Calculated properties

| Compound | Space group | Functional | Remark | Result |
|---|---|---|---|---|
| Sc-Ta-Ir compound Sc$_{4}$TaIr$_{5}$ | P4/mmm | r2SCAN | - | worst-axis ρ$_{0λ}$ 56.7 ×10⁻¹⁶ Ω m²; degree of spin polarization of the current 13 % |
| Au2SnAs | R-3m | r2SCAN | - | B$_{0}$ 95 GPa |
| hafnium nickel germanide (HfNiGe$_{2}$) | P4/nmm | r2SCAN | - | stiffness coefficient c$_{11}$ 223 GPa; stiffness coefficient c$_{12}$ 80.9 GPa; stiffness coefficient c$_{13}$ 106 GPa; stiffness coefficient c$_{33}$ 195 GPa; stiffness coefficient c$_{44}$ 96.1 GPa; stiffness coefficient c$_{66}$ 82.6 GPa |
| barium copper zinc phosphide (BaCuZnP$_{2}$) | C2/m | r2SCAN | elastically unstable | density 5.01 g cm⁻³ |
| Ti$_{4}$AlCO$_{2}$ | P6$_{3}$/mmc | r2SCAN | - | imaginary part of the dielectric constant due to interband transitions at 0.5 eV 71; imaginary part of the dielectric constant due to interband transitions at 0.75 eV 56; imaginary part of the dielectric constant due to interband transitions at 1 eV 25; imaginary part of the dielectric constant due to interband transitions at 1.25 eV 19; imaginary part of the dielectric constant due to interband transitions at 1.5 eV 21; imaginary part of the dielectric constant due to interband transitions at 2 eV 19 |
| Hf-Cu-Zn compound HfCu$_{5}$Zn$_{7}$ | Imm2 | r2SCAN | - | density of states at the Fermi energy 0.42 per eV per atom |
| RaCaGe | P4/nmm | r2SCAN | - | effective mass of electrons in the (001) plane 0.15 m_e; effective electron mass in the c direction 1.4 m_e |
| Na2InAsTe4 | P2/m | r²SCAN+rVV10 | - | E$_{hull}$ 44 meV atom⁻¹; cohesive energy per atom 2.80 eV per atom; density 5.36 g cm⁻³; formation energy with SOC -0.547 eV per atom |
| Nb-Co-In-Bi compound Nb$_{2}$Co$_{2}$InBi | I$\bar{4}$2d | r2SCAN | - | density of states effective mass for electrons 3.2 m_e; electron effective density of states (Nc) at 300 K 1.4e+20 cm^-3; E$_{CB2}$ − E$_{CB1}$ 0.00 eV; hole mass 0.67 m_e; hole density-of-states effective mass 1.2 m_e; N$_{v}$ at 300 K 3.1e+19 cm^-3 |
| Ca2Ag4GaAl3 | P-4m2 | r2SCAN | - | V$_{zz}$(Ca) 1.05 ×10²¹ V/m²; Ca quadrupolar asymmetry parameter η$_{Q}$ 0.28; unsigned quadrupole coupling constant (QCC) of Ca 1.04 MHz; highest nuclear quadrupole resonance frequency of calcium 0.220 MHz; V$_{zz}$(Ga) -2.03 ×10²¹ V/m²; Ga quadrupolar asymmetry parameter η$_{Q}$ 0.00 |
| Mn-Al compound Mn$_{3}$Al$_{5}$ | Cmmm | r2SCAN | - | Drude plasma frequency 3.11 eV; rms Fermi velocity ⟨v_F²⟩^(1/2) 3.76 ×10⁵ m/s; figure of merit ρ$_{0λ}$ 20.9 ×10⁻¹⁶ Ω m²; minimum plasma energy ħω_p 2.90 eV; Drude plasma energy (maximum over directions) 3.41 eV; product of bulk resistivity and mean free path (ρ$_{0λ}$) along the optimal axis 18.0 ×10⁻¹⁶ Ω m² |
| Ca4SnSb | P4/mmm | r2SCAN | - | reflectivity at 450 nm 35 %; reflectivity at 550 nm 34 %; reflectivity at 633 nm 30 %; reflectivity at 650 nm 29 % |
| cobalt sulfide (Co$_{2}$S$_{3}$) | P$\bar{3}$1c | r2SCAN | - | N_3d(E$_{F}$) of Co in states/(eV·Co atom) 0.35; N_3p(E$_{F}$) of S in states/(eV·S atom) 0.26 |
| Y2RuB6 | Pbam | r2SCAN | - | V$_{zz}$(Ru) -3.09 ×10²¹ V/m²; Ru quadrupolar asymmetry parameter η$_{Q}$ 0.27; unsigned quadrupole coupling constant (QCC) of Ru 34.3 MHz; highest nuclear quadrupole resonance frequency of ruthenium 10.2 MHz |
| francium iron selenide (FrFe$_{2}$Se$_{3}$) | Cmcm | r²SCAN+rVV10 | - | abs(m$_{spin}$) on Fe (SOC) 3.20 μB |
| Ba-Ag-Zn compound Ba$_{3}$Ag$_{4}$Zn$_{4}$ | Immm | r2SCAN | - | worst-axis ρ$_{0λ}$ 21.4 ×10⁻¹⁶ Ω m² |
| CsWH$_{2}$Cl$_{8}$ | P$\bar{1}$ | r²SCAN+U+rVV10 | - | splitting between the top valence band and the next same-spin band 0.78 eV |
| C$_{3}$H$_{5}$NO$_{2}$SZn | P2$_{1}$2$_{1}$2$_{1}$ | r²SCAN+rVV10 | - | electron effective mass along a 1.3 m_e; effective electron mass in the c direction 2.4 m_e; effective mass of electrons along the crystallographic b axis 3.5 m_e |
| Ba-Rh-Ga compound Ba$_{2}$Rh$_{5}$Ga$_{4}$ | Fmmm | r2SCAN | - | stiffness coefficient c$_{11}$ 178 GPa; stiffness coefficient c$_{12}$ 49.0 GPa; stiffness coefficient c$_{13}$ 95.4 GPa; stiffness coefficient c$_{22}$ 123 GPa; stiffness coefficient c$_{23}$ 82.0 GPa; stiffness coefficient c$_{33}$ 145 GPa |
| Y-Zn-Ga compound YZnGa | Immm | r2SCAN | - | 4p-projected electron count per Ga site in the occupied bands 2.8; gallium 4p band centre (filled states only, Fermi level at zero) -2.41 eV |
| LaB$_{2}$O$_{4}$Cl | P$\bar{1}$ | r2SCAN | - | band-gap shift per unit pressure 88.9 meV/GPa; computed volume deformation potential of the band gap a$_{V}$ -6.43 eV; computed direct-gap volume deformation potential a$_{V}$ -6.32 eV; bulk modulus of elasticity 72.4 GPa |
| cobalt nickel arsenide (CoNiAs) | P4/nmm | r2SCAN | elastically unstable | density 8.76 g cm⁻³ |
| Pt2Cu5B | Pbam | r2SCAN | - | average interband contribution to Im(ε) in the 800–2500 nm range 28 |
| Pd8Ge2As | Immm | r2SCAN | - | real part ε$_{1}$ of the complex permittivity for 633 nm light -8.0; imaginary part of the dielectric constant at a wavelength of 633 nm 20 |